First-principles data

Compound  Symmetry  System  Functional  Remark  Result
gaseous MoH2F4  -  name: tetrafluorodihydridomolybdenum  binary-encounter-Bethe (BEB) theory on G0W0 levels//ωB97X-D3(BJ)  not checked against measurements  electron-impact ionization rate constant (Maxwellian EEDF, T_e = 2 eV) 4.4e-17 m³/s; electron-impact ionization rate constant (Maxwellian EEDF, T_e = 3 eV) 6.2e-16 m³/s; electron-impact ionization rate constant (Maxwellian EEDF, T_e = 5 eV) 6.3e-15 m³/s; electron-impact ionization rate constant (Maxwellian EEDF, T_e = 10 eV) 4.6e-14 m³/s
In-Ga-Zn oxide (amorphous, 1:4:1 metal atomic ratio)  -  Ga atom (with a share of the trapped electrons; neighbours O at 1.85, 1.91 and 1.92 Å; nearest metal Ga at 2.37 Å; 1.66 Å from the defect) at an O vacancy holding one H (charge -1; as H on metal; the missing O was bonded to 3 Ga; nearest metals Ga at 1.7 Å, Ga at 1.7 Å, Ga at 1.7 Å, Ga at 3.5 Å and Ga at 3.7 Å)  HSE06 on r2SCAN geometries  such values missed their lab check; a learned potential made the glass; metals trap two of the electrons, and in HSE06 such forms are almost never as stable as charge +1; the sign means little, as η is near 1  C_Q(⁷¹Ga) -19.6 MHz; electric-field-gradient (EFG) asymmetry η 0.87
zincblende SiC  -  point defect W_Si, 3C polytype, charge 0, spin 1, about Td symmetry, nucleus: W with 4 C at 2.03 Å, part of the defect and with the most spin  HSE06 hybrid DFT  transition-metal guests' couplings missed their lab check; much of the isotropic part may be the PAW potential's error; the PAW potential made test molecules' isotropic parts too large; the orbital term is left out, and may be large; the isotropic part lacks core polarization; in a test radical the isotropic part was over 25% off the all-electron value  smallest-magnitude principal value of A(¹⁸³W) -89.0 MHz; ¹⁸³W hyperfine tensor principal value of intermediate magnitude -89.0 MHz; ¹⁸³W principal hyperfine coupling constant of largest magnitude -89.0 MHz
InSb (F-43m) with Bi on 6.25% of the Sb sites (9.0×10²⁰ cm⁻³)  -  periodic array of neutral dopants, at the undoped r2SCAN+rVV10 lattice, no spin-orbit coupling  r2SCAN meta-GGA  not checked against measurements  electron–dopant scattering potential (rms matrix element × cell volume) for states 0.96 Å⁻¹ apart and 0.72 eV from the band edge 28 eV Å³
gaseous YPhCl2  -  name: dichloro(phenyl)yttrium  B2GP-PLYP-D3(BJ)//ωB97X-D3(BJ)  not checked against measurements  first vertical ionization energy 9.27 eV; adiabatic IP (cation undergoes rearrangement) 7.75 eV; vertical first electron affinity 0.93 eV; adiabatic electron affinity EA_ad (anion undergoes rearrangement) 1.26 eV; vertical detachment energy (VDE) of the structurally rearranged anion 1.46 eV
β-Ga2O3  C2/m  (Fe_Ga + Sn_Ga) complex, charge +1, spin 5/2, on the Ga site with 6 O at a mean 2.00 Å and the Ga site with 6 O at a mean 2.00 Å, about C1 symmetry, nucleus: Sn with 6 O at 2.01 to 2.10 Å, part of the defect, 3.19 Å from the atom with the most spin  PBEsol on HSE06 geometries  the isotropic part lacks core polarization  ¹¹⁹Sn isotropic hyperfine parameter -0.82 MHz; anisotropic part (A∥ − a)/2 of the ¹¹⁹Sn hyperfine interaction -0.72 MHz
In-Ga-Zn oxide (amorphous, 3:2:1 metal atomic ratio)  -  O atom (bonded to 3 In and 1 Ga; 2.83 Å from the defect) at an O vacancy holding one H (charge +1; as H on metal; the missing O was bonded to 2 In and 1 Ga; nearest metals Ga at 1.8 Å, In at 2.2 Å, In at 2.3 Å, In at 3.6 Å and Ga at 3.7 Å)  r2SCAN meta-GGA  not checked against measurements; a learned potential made the glass; without the cell's charged background, about 0.2 eV higher per unit of positive charge; with the core hole its sign may differ  initial-state O 1s core-level shift (CLS) from the mean O binding energy in the defect-free film 0.97 eV; initial-state contribution to the O 1s binding energy shift, referenced to the same atom with no defect present 0.34 eV
cubic Y2O3  -  (V_Y + H_i) complex, charge -1, spin 1/2, on the Y site with 6 O at a mean 2.28 Å, about C1 symmetry, nucleus: Y with 6 O at 2.21 to 2.35 Å, 2.34 Å from the atom with the most spin  PBEsol on HSE06 geometries  this charge is never the stable one; the isotropic part lacks core polarization  ⁸⁹Y isotropic hyperfine coupling constant 5.47 MHz; Y-89 axial HFCC b (A∥ = a_iso + 2b) 0.09 MHz
α-cristobalite SiO2(101) with 4.9 single silanols per nm²  -  O atom (in C6H18N3O3Zr; bonded to 2 O; accepting an H bond from O) of the adsorbed product of the step O-Zr(NMe2)3* + O3 → O-Zr(NMe2)2(NMeCH2-OOOH)* (earlier: Zr(NMe2)4 binds at O-H and loses NMe2 as HNMe2), coverage 0.61 per nm²  HSE06 ΔSCF on r2SCAN+rVV10 geometries  not checked against measurements; the product may have lower forms; less sure, as electrons probably drifted into a level that the hole pulls down  ΔBE O 1s (ref. O bonded to 2 O in gas-phase O3) -6.69 eV
tetragonal (P42/nmc) phase of ZrO2 with cation-site Al on 3.12% of cation sites and anion-site Cl on 1.56% of anion sites  -  fully relaxed, single Zr31AlO63Cl SQS  HSE06 hybrid DFT  not checked against measurements  shortest lattice parameter of the pseudocubic cell 5.086 Å; median of the three pseudocubic lattice parameters 5.086 Å; long-axis lattice parameter of the pseudocubic cell 5.228 Å
rearranged form of bare β-Si3N4(0001)  -  one impact of a neutral 25 eV O atom, incident along the normal, on a line that passes 1.78 Å from N 0.8 Å below the top and 0.46 Å from Si 1.9 Å below the top, slab at 0 K, depths below the host's highest atom, negative above it  r2SCAN molecular dynamics  one trajectory, not a mean  projectile depth position (t = 0.5 fs) -1.66 Å; projectile depth position (t = 4.1 fs) -1.03 Å; projectile depth position (t = 7.7 fs) -0.40 Å; projectile depth position (t = 11.3 fs) 0.23 Å; projectile depth position (t = 15.6 fs) 0.86 Å; projectile depth position (t = 16.2 fs) 0.91 Å
diffusion of Cu along the Σ11 (113)[1-10] symmetric tilt GB in fcc Ir  -  -  RPBE  the same calculation in r2SCAN missed its lab check  energy of Cu in the substitutional position above its ground-state configuration there 0.00 eV; energy difference between the substitutional Cu–vacancy pair on Ir sites and the most stable state of Cu there 1.29 eV
Rh  Fm-3m  randomly distributed Zn_Rh substitutional defects, concentration of 12.0 per 100 host sites  DFT (PBEsol)  -  electronic density of states at the Fermi energy, N(E_F) 1.2 states/(eV atom)
gaseous Si(OMe)3(OEt)  -  name: ethoxytrimethoxysilane  G0W0@ωB97X-D3(BJ)//ωB97X-D3(BJ)  -  ionization energy of occupied level 7, counted from the highest, degenerate levels grouped 14.7 eV; ionization energy of occupied level 8, counted from the highest, degenerate levels grouped 15.2 eV; ionization energy of occupied level 9, counted from the highest, degenerate levels grouped 15.4 eV; ionization energy of occupied level 10, counted from the highest, degenerate levels grouped 15.7 eV; ionization energy of occupied level 11, counted from the highest, degenerate levels grouped 16.0 eV; ionization energy of occupied level 12, counted from the highest, degenerate levels grouped 16.7 eV
gas-phase silylation Rh(EtCp)(cod) + SiH4 → Rh(SiH3)(cod) + EtCpH  -  EtCpH: 1-ethylcyclopentadiene, cod: 1,5-cyclooctadiene  ωB97M-V//ωB97X-D3(BJ)  -  Eckart transmission coefficient for the highest-energy transition state at 100 °C 1; Eckart transmission coefficient for the highest-energy transition state at 200 °C 1; Eckart transmission coefficient for the highest-energy transition state at 300 °C 1; Eckart transmission coefficient for the highest-energy transition state at 400 °C 1
interstitial H near the interface of SiO2 on relaxed Si0.25Ge0.75(001)  -  8.6 Å from interface 1 toward the Si0.25Ge0.75 bulk, bonded to 1 Ge and 1 Si when q = +1, to 1 Si when q = -1  HSE06 hybrid DFT  one site in one model  total spin moment in charge state -1 0.00 μB; d(H–Si), shortest bond of the H atom, q = -1 1.602 Å; partial charge of the hydrogen atom from intrinsic atomic orbitals, charge state -1 -0.21 e
cubic BN  F-43m, #216  Zn incorporated on the B sublattice, charge +1, spin 1, about C3v symmetry, nucleus: N with 3 B at 1.52 to 1.54 Å and 1 Zn at 1.83 Å, with the most spin, mean of 3 alike  HSE06 hybrid DFT  -  N_p↑ − N_p↓ in the atom's PAW sphere 0.232 electrons
the gas-phase addition VOCl3 + HI → V(OH)Cl3I  -  -  ωB97X-D3(BJ)  -  Hirshfeld charge at the V center of the product 0.34 e
Mg3CdTe4  P-43m  point defect Cl_i, ordered alloy  HSE06 hybrid DFT  the guest may have taken a host atom's site  d_NN(Cl–Mg) at q = +1 2.48 Å
PH on the Al-terminated (10-11) surface of Ni2Al3  -  -  RPBE//rev-vdW-DF2  the same calculation in rev-vdW-DF2 missed its lab check  formation energy referenced to gas-phase PH3 and H2 -1.19 eV
In2O3 (Ia-3) with Si on 1.56% of the In sites (4.8×10²⁰ cm⁻³)  -  periodic array of neutral dopants, site beside 6 O, at the undoped r2SCAN lattice, site symmetry -3  r2SCAN meta-GGA  not checked against measurements; another form is close in energy, and other methods may prefer it  average Si nearest-neighbor distance 1.861 Å; Si off-center displacement 0.00 Å; mean radius R_1 of the replaced atom's first coordination shell in the dopant-free host 2.183 Å; ⟨Δa/a⟩ expected on full cell relaxation -0.175 %; linear lattice strain per unit dopant concentration -3.67 Å³; calculated shift in band-gap energy when only the dopants' lattice strain is included 0.030 eV
Ge_Al substitutional defect at the (112) symmetric [1-10]-tilt grain boundary in θ-CuAl2  -  1 solute atom per 0.83 nm²  RPBE  not checked against measurements; the fracture surfaces are metastable  Rice-Wang embrittlement energy per solute atom, signed negative for embrittlers and positive for cohesion enhancers, solute at its lowest-energy site on either fracture surface -1.03 eV
reaction MoHCp2Cl* → MoCp2Cl* + H* on Mo(110)  -  -  harmonic transition-state theory on r2SCAN+rVV10//rev-vdW-DF2  the same calculation in rev-vdW-DF2 missed its lab check on barriers; an adsorbate's ring lies on the surface, and has nearly left its metal  base-10 logarithm of the forward reaction rate constant in s⁻¹ at 200 °C 11.1; base-10 logarithm of the forward reaction rate constant in s⁻¹ at 300 °C 11.5; base-10 logarithm of the forward reaction rate constant in s⁻¹ at 400 °C 11.8; base-10 logarithm of the per-site reverse rate constant in s⁻¹ at 300 °C and unit coverages 11.2
O3 on GaN(0001) where there are three F to every four outermost Ga atoms  -  non-dissociative adsorption, θ = 0.95 nm⁻²  r2SCAN+rVV10  the gap nearly closes, so it's sensitive to the cell and method; the slab has an unscreened polarization field; a bond of the surface opens  Bader net charge on the adsorbed molecule or its fragments -0.71 e; change in vacuum level on adsorption -0.52 eV; absolute Hirshfeld spin moment of the adsorbate 0.92 μB